Computed values

PBEsol gives the A step (close-packed, with a square microfacet) on the (111) surface of Rh (Fm-3m) (unreconstructed, one layer high, from the vicinal (335) surface with terraces 8.5 Å wide, for the Rh atom with 10 neighbours within 3.20 Å) a displacement Δz from the ideal bulk site along the outward normal of the vicinal surface of 0.04 Å, a mean bond strain with respect to the bulk crystal of 0.0 % and a centre of the occupied d band (εd − EF) of -2.67 eV.
r2SCAN gives the NiSi₂ (110) surface (Fm-3m) (fluorite-type structure, 17.1 Å slab, relaxed in the 1×1 cell, cut between atomic planes 1.90 Å apart, with Ni and Si outermost on both sides, for the outermost Si atom) a z − z_bulk (z along the outward surface normal) of 0.01 Å, an in-plane shift Δr∥ from the bulk lattice site of 0.09 Å, a q_Bader of 0.24 e and a d_min(Si-Ni) of 2.384 Å.